1. MgZr3 in Pmmn, neutral Mg interstitial, 32-atom cell, Mg-rich: DFT (LDA) (remark: doubtful: it includes the strain energy of another functional's geometry) formation energy 2.45 eV
2. intermetallic Ti2CoCu in P4mm, #99, V_Co⁰ (site 1 of 3), pure-element reservoirs, 48-atom supercell: DFT-PBEsol formation energy 1.00 eV
3. Hf2Ti6C5 in Cm, neutral Hf vacancy (3-fold site), 26-atom cell, from the pure elements: DFT-HSE06 (remark: doubtful: it includes the strain energy of another functional's geometry) formation energy 4.45 eV
4. calcium manganese chloride CaMnCl6 in C2, #5, V_Cl⁰ (site 2 of 3), pure-element reservoirs, 32-atom supercell: r²SCAN+rVV10 formation energy 1.12 eV
5. SnPtSe4 in P-3m1, neutral Pt vacancy, 48-atom cell, from the pure elements: DFT (LDA) (remark: doubtful: it includes the strain energy of another functional's geometry) formation energy 3.24 eV
6. intermetallic La3Co2Sn7 in P2/m, #10, O_i⁰, pure-element reservoirs, 24-atom supercell: DFT-PBEsol formation energy -3.62 eV
7. ZrVO4F in C2/m, neutral Zr-on-V antisite, 28-atom cell, from the pure elements: MS-B86bl (remark: doubtful: it includes the strain energy of another functional's geometry) formation energy 0.69 eV
8. KNaMg2P2 in P4mm, neutral Mg interstitial, 24-atom cell, from the pure elements: DFT-r2SCAN formation energy 2.96 eV
9. potassium indium telluride KInTe2 in I4/mcm, #140, V_K⁰, pure-element reservoirs, 32-atom supercell: DFT-HSE06 (remark: doubtful: it includes the strain energy of another functional's geometry) formation energy 3.05 eV
10. molybdenum manganese boride MoMn2B4 in Immm, #71, B_Mn⁰, pure-element reservoirs, 35-atom supercell: BEEF-vdW (remark: doubtful: it includes the strain energy of another functional's geometry) formation energy 3.17 eV
11. intermetallic Pt7Ag5 in P2/m, #10, Pt_Ag⁰ (next to 8 Ag and 4 Pt), 24-atom supercell, Pt-rich conditions: DFT-HSE06 (remark: doubtful: it includes the strain energy of another functional's geometry) formation energy 0.17 eV
12. intermetallic RuIr3Co3 in P6_3/m, #176, V_Co⁰, pure-element reservoirs, 28-atom supercell: PET-OMat-S (machine-learned potential) formation energy 1.73 eV
13. VMo3S5Se3 in Pm, #6, v_Mo⁰ (site 1 of 3), pure-element reservoirs, 24-atom supercell: DFT-r2SCAN (remark: doubtful: it includes the strain energy of another functional's geometry) formation energy 5.57 eV
14. silver indium antimonide Ag15In4Sb in P4/mmm, #123, V_In⁰ (site 2 of 2), pure-element reservoirs, 40-atom supercell: DFT-PBEsol formation energy 1.10 eV
15. barium scandium lead oxide Ba2ScPbO6 in Fm-3m, #225, H_i⁰, pure-element reservoirs, 40-atom supercell: vdW-DF2 (remark: doubtful: it includes the strain energy of another functional's geometry) formation energy -1.29 eV
16. manganese ruthenium cobalt silicide MnRuCoSi in F-43m, #216, V_Co⁰, pure-element reservoirs, 32-atom supercell: DFT-PBEsol formation energy 1.46 eV
17. strontium ruthenium phosphide SrRu2P2 in I4/mmm, #139, B_i⁰, pure-element reservoirs, 25-atom supercell: r²SCAN+SOC formation energy 1.33 eV
18. ordered Si0.5Ge0.25Sn0.25 in R3m, #160, V_Si⁰ (next to 4 Ge), pure-element reservoirs, 32-atom supercell: DFT-HSE06 (remark: doubtful: it includes the strain energy of another functional's geometry) formation energy 2.64 eV
19. ordered Hg0.4Zn0.6Te in Cm, #8, Te_i⁰, pure-element reservoirs, 30-atom supercell: DFT-r2SCAN formation energy 1.96 eV
20. Ga4In2P5Sb in Cm, #8, V_In⁰ (next to 4 P), pure-element reservoirs, 36-atom supercell: optPBE-vdW (remark: doubtful: it includes the strain energy of another functional's geometry) formation energy 2.82 eV
21. Ca3LaY3Te8 in R-3m, neutral Te-on-Ca antisite, 30-atom cell, from the pure elements: MS0 (remark: doubtful: it includes the strain energy of another functional's geometry) formation energy 2.45 eV
22. Pt3S2Se2Te2 in Cm, #8, S_i⁰, pure-element reservoirs, 36-atom supercell: PET-MAD-S 1.6 (machine-learned potential) (remark: doubtful: it includes the strain energy of another functional's geometry) formation energy 1.93 eV
23. As2Te5 in C2/m, #12, V_Te⁰ (2-fold site), 35-atom supercell, As-rich conditions: r²SCAN+D3(BJ) formation energy 0.79 eV
24. RuCeSiH in P4/nmm, #129, V_Ce⁰, pure-element reservoirs, 32-atom supercell: SevenNet-l3i5 (machine-learned potential) formation energy 2.82 eV